Calculated properties

1. Cu$_{2}$O (space group No. 224), H-N pair (H$_{i}$–N$_{O}$), charge 0, Cs symmetry, atom: the defect's H, with 1 N and 2 Cu as neighbours: DFT (r2SCAN) (remark: the structure may be metastable in r2SCAN) highest single-atom vibrational wavenumber with all other atoms frozen 2887 cm-1, Einstein-oscillator wavenumber ν̃_E for one atom vibrating along its second-stiffest axis in an otherwise rigid lattice 872 cm-1, ν̃_E (softest axis, all other atoms fixed) 732 cm-1
2. the reaction CuCl* → Cu* + Cl* on Al-terminated θ-CuAl2(001) precovered with 6.2 C2H5 per nm², 1.46 nm² cell: optB88-vdW//rev-vdW-DF2 (remark: the same calculation in rev-vdW-DF2 missed its lab check on clean surfaces' barriers; the layer has a lower arrangement that the search missed; the surface itself rearranges; any barrier to entering the layer is left out) E$_{a}$,app (from the gas-phase reactant) -1.97 eV
3. polar orthorhombic (Pca21) ZrO2 with Sc on 6.25% of the cation sites and W on 3.12% of the cation sites, stress-free, one quasi-random Zr29Sc2WO64 cell, uniform polarization reversal with oxygen crossing the cation planes, through Pbcm: DFT (LDA) (remark: the same calculation in r2SCAN+rVV10 missed its lab check; real films switch at far lower fields) intrinsic coercive field from the maximum slope of the switching path, forward 14.6 MV/cm, intrinsic coercive field from max. dE/dP along the path, backward switching 14.6 MV/cm
4. AlN(0001), with NH2 on three in four of the top Al atoms and NH3 on the rest, then modified (NH2 replaced by F: 1.0 per nm²), recoil ejection of AlF from the surface, kick along the outward normal to the group AlF as a whole, which has 3 Al-N bonds to the surface and whose Al lies 2.52 Å below the highest atom, 1.00 nm² cell at 0 K: RPBE on r2SCAN geometries (remark: not checked against measurements) energy cost of removing a neutral AlF group with both fragment and surface held rigid 8.30 eV
5. bare Ta(110) surface, C atom (in C5H12AlO; bonded to 3 H and Al) of reacted AlMe2(OiPr) (split into C5H12AlO (on Ta) and H (on Ta)), coverage = 0.81/nm2: r2SCAN+rVV10 (remark: other products may be lower) internuclear distance of the carbon-hydrogen bond 1.09 Å, internuclear distance of the carbon-aluminum bond 1.96 Å, z coordinate relative to the highest non-hydrogen atom of the slab without adsorbate 4.1 Å
6. clean monoclinic HfO$_{2}$(001) surface, Ta atom (bonded to 5 Cl, and to O of the surface) of intact adsorbed TaCl5, coverage = 0.95/nm2: r2SCAN on r2SCAN+rVV10 geometries (remark: the surface is metastable, as it has a lower form; at best metastable, as a reacted form is lower) initial-state Bader charge of Ta (no core hole) 2.59 e, final-state partial charge on Ta from Bader analysis, including the charge of the core hole 2.29 e, adsorbate Bader electron gain in the core-hole state (overstates charge transfer) 0.49
7. ordered AlSb$_{0.125}$As$_{0.875}$ (space group No. 216), S atom occupying a Sb lattice site, atomically ordered alloy: DD-RSH-CAM (remark: this method missed its lab check) most positive stable charge state 1 e, lowest value of q among the stable charge states 0.00 e
8. MoSi2 (space group I4/mmm), O trapped at a vacancy of Mo: r2SCAN+rVV10 on rescaled r2SCAN geometries (remark: not checked against measurements) log₁₀(N$_{vac}$/N$_{host}$) for a trapped O fraction of 0.5 at T = 100 °C -47.6, log₁₀(N$_{vac}$/N$_{host}$) for a trapped O fraction of 0.5 at T = 400 °C -26.9, log₁₀(N$_{vac}$/N$_{host}$) for a trapped O fraction of 0.5 at T = 800 °C -17.2
9. 2H-WS$_{2}$ (P63/mmc) containing 2.3×10²¹ cm⁻³ substitutional I_S defects (6.25% of S sites), non-SOC calculation, bulk layered phase, ordered array of charge-neutral dopants, undoped lattice constants from r2SCAN+rVV10: TASK on r2SCAN+rVV10 geometries (remark: the same calculation in HSE06 missed its lab check) rigid-band electron optical effective mass of the undoped host at equal carrier density 0.644 m_e, unscreened plasma energy of the undoped host in the rigid-band approximation at the same electron concentration 2.22 eV
10. O vacancy in amorphous In–Mg–Zn–O with a cation ratio In:Mg:Zn of 3:1:2: HISS (remark: a learned potential made the glass; not checked against measurements) σ$_{sites}$ of the minimum single-hop vacancy hopping barrier, q = +2 0.38 eV
11. (101) surface of α-cristobalite SiO$_{2}$ with NH$_{2}$ at a coverage of 4.9 nm⁻², O atom (in O2; bonded to O, and to Si of the surface) of reacted O3 (split into H2NO (with NH2 from the slab, with no bond to the surface) and O2 (on Si)), coverage = 0.61/nm2: HSE06 ΔSCF on r2SCAN+rVV10 geometries (remark: not checked against measurements; one of several forms of this termination; the surface is metastable, as it has a lower form; other products may be lower) O 1s binding energy shift relative to O bonded to O in gas-phase O$_{3}$ -4.63 eV
12. SiH$_{2}$I(ads) → SiHI(ads) + H(ads) on CoSi$_{2}$(110) with mixed Co/Si termination: r2SCAN+rVV10//rev-vdW-DF2 (remark: not checked against measurements) reaction energy relative to isolated adsorbed species, without coadsorbate interactions -0.13 eV
13. bare α-Al$_{2}$O$_{3}$ (0001) slab, one impact of a neutral 25 eV Ar atom, incident along the normal, aimed at a point 0.1 Å from the highest Al atom, on a line that passes 0.10 Å from Al at the top and 1.61 Å from O 0.1 Å below the top, slab at 0 K, at the moment of the greatest force on the projectile: DFT (r2SCAN) (remark: not checked against measurements; one trajectory, not a mean) relative potential energy (reference: substrate at rest, projectile far from the surface) 12.54 eV
14. CH3 adsorbed on Si-terminated NbSi2(10-12) precovered with 7.8 CH3 per nm², lateral cell area: 1.53 nm²: rev-vdW-DF2 (remark: this method missed its lab check on clean surfaces; the surface itself rearranges; the layer rearranges into a higher form than its reference, and a lower one may exist; may include a further rebuilding of the surface) adsorption energy, with more negative values meaning stronger binding -1.67 eV, change in adsorption energy relative to the clean surface (positive = weaker binding) 0.88 eV
15. pristine β-Si$_{3}$N$_{4}$(10$\bar{1}$0), reacted GaMe3 (split into CH3Ga (on N) and 2 × CH3 (on Si)), coverage = 0.76/nm2: r2SCAN on r2SCAN+rVV10 geometries (remark: other products may be lower) vacuum level with the adsorbate relative to that of the adsorbate-free surface -1.07 eV
16. gaseous ZnH(NEt2), name: (diethylamido)hydridozinc: G0W0@ωB97X-D3(BJ)//ωB97X-D3(BJ) (remark: not checked against measurements) binding energy of occupied level 14 counted down from the HOMO, degenerate levels counted once 16.9 eV, binding energy of occupied level 15 counted down from the HOMO, degenerate levels counted once 19.4 eV, binding energy of occupied level 16 counted down from the HOMO, degenerate levels counted once 20.2 eV, binding energy of occupied level 17 counted down from the HOMO, degenerate levels counted once 22.9 eV, binding energy of occupied level 18 counted down from the HOMO, degenerate levels counted once 24.5 eV, binding energy of occupied level 19 counted down from the HOMO, degenerate levels counted once 27.1 eV
17. CH3CH2I adsorbed on Ru(0001) precovered with 0.6 cymene per nm², 1.59 nm² cell, cymene: p-cymene: optB88-vdW//rev-vdW-DF2 (remark: the same calculation in rev-vdW-DF2 missed its lab check on clean surfaces; the clean surface's cell may differ in width) change in adsorption energy relative to the clean surface (positive = weaker binding) 0.06 eV
18. rutile GeO$_{2}$, N-F pair (N$_{O}$–F$_{O}$), charge +1, spin 1/2, about C2v symmetry, nucleus: F with 3 Ge at 2.01 to 2.07 Å, part of the defect, 2.46 Å from the atom with the most spin: PBEsol on HSE06 geometries spin density integrated over the atom's Voronoi cell -0.001 electrons
19. amorphous Ga-Zn oxide (Ga:Zn = 1:1), Ga atom (bonded to 4 O; 3.80 Å from the defect) at interstitial H (charge -1; as H on metal; nearest metals Ga at 1.6 Å, Ga at 2.5 Å, Zn at 2.7 Å, Ga at 2.8 Å and Zn at 3.0 Å): DFT (r2SCAN) (remark: not checked against measurements; a learned potential made the glass; usually not the lowest form at this charge; includes a lasting rearrangement of the glass; without the cell's charged background, about 0.2 eV higher per unit of positive charge; with the core hole its sign may differ) Ga 1s binding energy shift in the initial-state approximation, relative to the Ga mean in the pristine film -0.07 eV, initial-state Ga 1s core-level shift (CLS) from the same atom's binding energy in the pristine structure -0.07 eV
20. ZrC (space group No. 225), Mn diffusing by the vacancy mechanism, on the Zr sublattice, in a pair with one Zr vacancy: PBEsol on r2SCAN geometries (remark: not checked against measurements) vacancy–solute binding energy, positive for attraction 1.38 eV
21. Si dangling bond back-bonded to one Ge, one O and one Si near the interface of HfO$_{2}$/SiO$_{2}$ on Si$_{0.5}$Ge$_{0.5}$(001) pseudomorphically strained to Si, 0.4 Å into the Si0.5Ge0.5 from interface 4, the lower (001) face of Si0.5Ge0.5 against SiO2, total charge +1, reaction: Si-H → bare Si + H in a nearby bond: r2SCAN + transition-state theory with a kT/h prefactor (remark: one path at one site in one model; the same calculation in HSE06 missed its lab check) log10 k_−1 (k_−1 in s⁻¹, reverse step, ZPE-corrected) at 125 °C 2.5, log10 k_−1 (k_−1 in s⁻¹, reverse step, ZPE-corrected) at 400 °C 7.0
22. WSi2 (space group I4/mmm), free-standing 1.14 nm thick (110) film, 5 atomic layers, with 5.6 F atoms/nm² adsorbed in an ordered layer on the top face: RPBE on rescaled r2SCAN geometries (remark: not checked against measurements) energy of adsorption per fluorine atom from 1/2 F$_{2}$, negative when bound, neglecting zero-point vibrations -3.46 eV
23. β-SiC, B-Al pair (B$_{C}$–Al$_{Si}$), 3C polytype, charge -1, spin 1/2, about C3v symmetry, nucleus: B with 3 Si at 1.91 Å and 1 Al at 2.13 Å, part of the defect and with the most spin: r2SCAN on HSE06 geometries (remark: in a test radical the isotropic part was over 25% off the all-electron value) ¹¹B isotropic HFCC 43.1 MHz, ¹¹B anisotropic hyperfine constant b (A∥ = a + 2b) 31.9 MHz
24. wurtzite GaN, H-Li pair (H$_{i}$–Li$_{Ga}$), charge +1, spin 1, about Cs symmetry, nucleus: Ga with 4 N at 1.93 to 1.95 Å, 1.95 Å from the atom with the most spin, mean of 2 alike, the lower in isotropic coupling's size of 2 such: DD-PBE0 on HSE06 geometries (remark: the isotropic part lacks core polarization) Fermi contact term for ⁶⁹Ga -48.7 MHz, dipolar hyperfine coupling T(⁶⁹Ga) (A∥ = A$_{iso}$ + 2T) 0.88 MHz